Calculated properties

When Ti on Hf's site in HfZrO4 (Pc) (net spin 2 μB at charge +2 and 1 μB at charge +1) is calculated with HISS (remark: the same atoms are lower as another defect; the host also self-traps holes; such barriers missed their lab check, and real ones can be far lower), the classical hole-capture energy barrier from the crossing of the configuration-coordinate curves, initial charge +1 is 0.05 eV and the Marcus barrier for hole capture in charge state +1 is 0.05 eV.
We ran rev-vdW-DF2//r2SCAN+rVV10 on the etch step *PH + HCl(g) → Cl (on 1 In) + *PH-H (HCl splitting its H-Cl bond; once the site has reacted with 1 HCl) on bare InP(110) (1.47 nm² cell) (remark: not checked against measurements; a barrierless path may exist) and found that its barrier height ΔE‡ above the adsorbed pre-reaction complex is 0.78 eV, its TS energy relative to isolated reactants is -0.02 eV and its energy barrier for the reverse reaction is 0.48 eV.
When diffusion of the pair of substitutional Al and a vacancy on Si sites along the (110) twin boundary in MnP-type NiSi is calculated with PBEsol (remark: not checked against measurements), the point-defect segregation energy from bulk NiSi (negative if exothermic) is -1.00 eV.
When the scandium–titanium complex (Sc(Zr)–Ti(Zr)) in monoclinic zirconium(IV) oxide (P21/c, No. 14) (charge 0, spin 1/2, about C1 symmetry, nucleus: O with 2 Zr at 2.05 to 2.07 Å and 1 Sc at 2.12 Å, 2.69 Å from the atom with the most spin) is calculated with DD-PBE0 on HSE06 geometries (remark: a lower, rearranged state exists), the ¹⁷O Fermi contact term is -8.22 MHz, the uniaxial hyperfine constant b of the oxygen-17 nucleus (A∥ = a + 2b) is -10.2 MHz, the ¹⁷O NQCC is 1.08 MHz and the integrated spin magnetization in the atom's Voronoi volume is 0.059 electrons.
We ran r2SCAN on the strontium–hydrogen complex (Sr(La)–H(i)) in hexagonal lanthanum sesquioxide (charge 0, C1 symmetry, atom: the defect's H, with 1 O, 1 Sr and 2 La as neighbours) and found that its H...O separation to the closest acceptor toward which the O-H bond is directed is 2.03 Å, its oxygen–oxygen distance from the donor to the closest acceptor that its O–H bond points towards is 2.98 Å and its θ(O-H...O) to the closest acceptor in front of the O-H bond is 163 deg.
We ran PBEsol on HSE06 geometries on the selenium–vacancy complex (Se(As)–Va(Ga)) in ZB gallium monoarsenide (charge 0, spin 1, about Cs symmetry, nucleus: Ga with 4 As at 2.44 to 2.47 Å, 2.44 Å from the atom with the most spin, mean of 2 alike) (remark: the ground state is unsure) and found that its integrated spin magnetization in the atom's Voronoi volume is 0.015 electrons.
We ran r2SCAN on interstitial oxygen near the interface between amorphous SiO2 and amorphous InGaZnO4 in model 2 (amorphous InGaZnO4 layer, 5.2 Å away from interface 2, bonded to 1 oxygen when the charge is +2, and to 1 silicon and 2 zinc when it is -2) (remark: one site in one model; a metastable level in HSE06; the glass itself may hold the carrier; the defect moves or rebonds away from this site; its depth differs with its charge; the same calculation in HSE06 missed its lab check) and found that its ε(0/-1) − E_VBM, a-InGaZnO4 is 0.79 eV.
We ran r2SCAN on F-43m ZnSe containing 3.4×10²⁰ cm⁻³ of Al_Zn defects (1.56% of Zn sites) (without spin-orbit coupling, periodic arrangement of neutral dopant atoms, undoped bulk r2SCAN cell dimensions) (remark: not checked against measurements) and found that its dopant scattering strength for electrons 0.94 eV from the band edge at scattering vector 0.48 Å⁻¹, as rms matrix element times cell volume is 82 eV Å³.
We ran r2SCAN on a Si atom (bonded to 3 O at 1.65 to 1.67 Å and 1 N at 1.65 Å; bonded to the added N; 5.4 Å into the amorphous SiO2 from the electrode's outer plane) at N on O's site (4.4 Å into the amorphous SiO2 from the electrode's outer plane) in a stack of Ru(0001)/a-SiO2/Ru(0001) MIM structure with 1.1 added oxygen atoms per nm² (remark: one small model of the interface) and found that its ground-state QTAIM charge of Si is 3.31 e and its core-hole-induced increase in on-site electron occupation for bands within about 1 eV of EF is -0.06.
We ran r2SCAN+rVV10 + harmonic transition-state theory on an O vacancy near the a-Al2O3/monolayer-MoS2 interface (1.5 Å into the amorphous Al2O3 from interface 1, total charge +2, reaction: H in the O vacancy + H on a nearby anion → the vacancy + H2) (remark: one path at one site in one model; may include a change elsewhere in the stack; only H's modes are counted; no tunnelling; not checked against measurements) and found that its forward H/D kinetic isotope effect at 125 °C is 3.2 and its forward H/D kinetic isotope effect at 400 °C is 2.2.
When the reaction Sn(NMe2)4 → Sn(NMe2)3* + NMe2* (dissociative adsorption) on bare (-111) surface of monoclinic HfO2 (surface supercell of 1.31 nm²) is calculated with r2SCAN+rVV10 (remark: crowded by its periodic images; the saddle covers only a later part of the step), the zero-point correction to Ea from the adsorbed state is -0.03 eV and the change in the transition-state energy on including ZPE, versus separated reactants is -0.03 eV.
When the etch step (*C)2(*CH)CH + HF(g) + HF(g) → (*C)2(*CH)CF + HF(g) + H2(g) (HF replacing H, with a second HF as the proton's relay) on diamond(100)-(2×1) with 1 H per dimer carbon (2 per dimer) (in-plane cell area of 1.01 nm²) is calculated with r2SCAN+rVV10 (remark: the saddle may be that of another motion), the C-F distance at the transition state (a bond that the reaction forms) is 3.26 Å, the F-H distance at the transition state (a bond that the reaction forms) is 1.18 Å, the H-H distance at the transition state (a bond that the reaction forms) is 0.76 Å, the F-H bond length at the saddle point, shorter of two broken bonds is 1.11 Å, the transition-state F-H bond length, longer of the two bonds broken is 1.98 Å and the scissile C–H bond length in the transition structure is 2.70 Å.
We ran r2SCAN on vanadium (V, which isn't a vacancy) on Ga's site in β-Ga2O3 (C2/m) (on the Ga site with 6 O neighbours at a mean 2.00 Å, net spin 1 μB at charge +1 and 2 μB at charge 0) (remark: from an extrapolated curve; such barriers missed their lab check, and real ones can be far lower) and found that its classical electron-capture energy barrier from the crossing of the configuration-coordinate curves, initial charge +1 is 0.02 eV.
When the band of the symmetric C-H stretch of CH3 bonded to Si (3 modes per cell) at the reacting site before the step O-SiMe3* + Al2Me6 → O-Al2Me5* + SiMe4 (earlier: SiMe3(NMe2) binds at O-H and loses NMe2 as HNMe2) on (0001)-oriented α-Al2O3 with a hydroxylated surface (15.3 bridging OH sites/nm²) (simulation cell of 1.4 nm²) is calculated with PBEsol, the mean internuclear distance r of the bonds taking part in the stretch is 1.105 Å.
We ran r2SCAN on Y on Al's site in Ti2AlN (P63/mmc) (remark: not checked against measurements) and found that its solution energy of Y relative to bulk Y and bulk Al is 2.20 eV.
When the reaction Hf* + 4 F* + 3 HCOOH(g) → HfF(HCOO)3(g) + 3 HF(g) at the added Hf atom (originally bonded to 6 F) on HfF4(100) + 1 HfF4 unit (cell area 1.52 nm²) is calculated with ωB97M-V//r2SCAN+rVV10 (remark: r2SCAN+rVV10 missed its lab check on which materials etch), the total reaction energy per atom removed is 2.46 eV.
When the phosphorus–vacancy complex (P(Si)–Va(Si)) in tetragonal hafnium(IV) silicate (I41/amd, No. 141) (charge 0, spin 1/2, about C1 symmetry, nucleus: Si with 4 O at 1.62 to 1.63 Å, 2.9 Å from the atom with the most spin) is calculated with PBEsol on HSE06 geometries, the integrated spin magnetization in the atom's Voronoi volume is 0.000 electrons.
We ran r2SCAN ΔSCF on r2SCAN+rVV10 geometries on a surface Ru atom (bonded to 9 Ru, and to N of the adsorbate; level with the adsorbate-free surface's top heavy atom; one of 2 alike) beside the adsorbed product of the step SiMe3(NMe2) → SiMe3* + NMe2* on clean Ru(0001) (adsorption density 0.99 nm⁻²) (remark: its lab check passed, but had no case like this; the product may have lower forms) and found that its Ru 3d5/2 core-level binding energy (CLBE, Fermi-level reference, aligned to one measured peak) is 279.79 eV, its Ru 3d5/2 relative binding energy (substrate line set to zero) is -0.21 eV, its initial-state Ru 3d5/2 chemical shift referenced to the substrate signal is -0.17 eV and its Ru 3d5/2 final-state shift vs. the substrate line is -0.04 eV.
We ran r2SCAN+rVV10 on Cl2 adsorbed on Si0.5Ge0.5(100), with OH on each dimer's Si and H on its Ge, on alternate sides of the row (coverage 0.82 per nm², intact) (remark: not checked against measurements; one random arrangement of the alloy; at best metastable, as a reacted form is lower in r2SCAN+rVV10) and found that its ΔE_ads (negative means binding) is -0.41 eV.
We ran PBEsol on r2SCAN+rVV10 geometries on SrZrO3 (perovskite, 8 f.u. cell, 1 Y in place of Zr, 1 F in place of O) (most stable configuration found, fully relaxed, P1 symmetry, pseudocubic a ≤ b ≤ c) (remark: not checked against measurements) and found that its ⟨Z*aa⟩ of Y is 3.68 e, its mean yttrium dynamical effective charge along the b axis is 4.51 e, its mean Z*cc(Y) is 4.59 e, its ⟨Z*aa⟩ of O is -2.65 e, its mean oxygen dynamical effective charge along the b axis is -2.78 e and its mean Z*cc(O) is -2.78 e.
We ran optB88-vdW//rev-vdW-DF2 on the reaction AlH(CH3)2* → AlH(CH3)* + CH3* on Al/Ir-terminated IrAl(110) precovered with 9.8 F per nm² (1.02 nm² cell) (remark: the same calculation in rev-vdW-DF2 missed its lab check on clean surfaces' barriers; the layer has a lower arrangement that the search missed; the saddle has no imaginary mode on a rigid slab; the surface itself rearranges; the layer rearranges into a higher form than its reference, and a lower one may exist; the search may have missed a lower arrangement of the layer; may include a further rebuilding of the surface) and found that its apparent activation energy relative to the gas-phase reactant is -3.72 eV.
When I migration by the interstitial mechanism in TaC (Fm-3m) (at rest I takes a site of C and pushes that atom out) is calculated with r2SCAN + harmonic transition-state theory (remark: not checked against measurements; the small cell strains the interstitial, raising its energy; the small cell strains the saddle, raising its energy; a lower path may have been missed; most of the impurity would be trapped at vacancies, so a measured diffusivity would be lower), the log₁₀ D (D in m²/s) at 100 °C is -78.7, the log₁₀ D (D in m²/s) at 400 °C is -46.8, the log₁₀ D (D in m²/s) at 800 °C is -32.0, the Arrhenius activation energy Ea of diffusion at 400 °C is 5.31 eV and the log₁₀[D₀/(m² s⁻¹)] at 400 °C is -7.0.
When a surface N atom (bonded to 2 Si, and to Si of the adsorbate; 0.2 Å below the adsorbate-free surface's top heavy atom; N-Si 1.73 to 1.74 Å, N-adsorbate Si 1.76 Å) beside reacted Si2H6 (split into SiH2 (on N and Si), H (on Si) and SiH3 (on N and Si)) on clean β-Si3N4(0001) surface (adsorption density 0.67 nm⁻²) is calculated with HSE06 ΔSCF on r2SCAN+rVV10 geometries (remark: its lab check passed, but had no case like this; the surface is metastable, as it has a lower form; other products may be lower), the BE(N 1s) relative to E_vac of the surface prior to adsorption (single-line experimental calibration) is 402.99 eV and the N 1s relative binding energy (substrate line set to zero) is 0.33 eV.
When gaseous VCp(OH) (name: (cyclopentadienyl)(hydroxo)vanadium) is calculated with binary-encounter-Bethe (BEB) theory on G0W0 levels//ωB97X-D3(BJ) (remark: not checked against measurements), the total electron impact ionisation cross-section at 8 eV is 0.108 Å², the total electron impact ionisation cross-section at 10 eV is 0.693 Å², the total electron impact ionisation cross-section at 12 eV is 1.74 Å², the total electron impact ionisation cross-section at 15 eV is 3.82 Å², the total electron impact ionisation cross-section at 20 eV is 7.60 Å² and the total electron impact ionisation cross-section at 30 eV is 13.0 Å².